{"formula": "bixbyite In2O3", "sg": "Ia-3, no. 206", "case": "Ag incorporated on the In sublattice (AgIn), charge -1, spin 1/2, on the In site with 6 O at a mean 2.19 Å, about C2 symmetry, nucleus: In with 6 O at 2.14 to 2.24 Å, 3.77 Å from the atom with the most spin, mean of 2 alike", "xc": "DFT-HSE06", "remark": "the isotropic part lacks core polarization", "¹¹⁵In isotropic hyperfine constant [MHz]": -17.1, "axial hyperfine parameter b for indium-115 (with A∥ = a + 2b) [MHz]": 1.52}